First-principles data

We ran PBEsol+D3(BJ) on γ2′-AuCd and found that its DOS within ~0.4 eV of E_F is 0.283 states/eV per atom. When Hf3MoSe5Te3 (P3m1) is calculated with MN15-L, the DOS within ~0.4 eV of E_F is 0.374 states/eV per atom.